First-principles data

Lu3TaO7 (space group Amm2)
functional: r2SCAN
formation energy: -3.62 eV per atom

trigonal vanadium oxydifluoride (space group P3121, #152)
functional: PBE
density: 3.22 g/cm³
energy above competing phases: -20 meV/atom
cohesive energy: 5.45 eV/atom
experiment: VOF2 (phase not stated): density 3.396 g/cm³ (293 K, pycnometry)

MgCoF6 (space group R-3), element: Co
functional: r2SCAN+U+V
mean U by linear response in r2SCAN: 5.72 eV
mean V to the ligands by linear response in r2SCAN: 0.92 eV

monoclinic ThNi2B2 (space group C2/c, #15)
functional: r2SCAN
density: 9.59 g/cm³
energy above competing phases: 28 meV/atom
cohesive energy: 6.05 eV/atom
states at Fermi level: 0.52 per eV per atom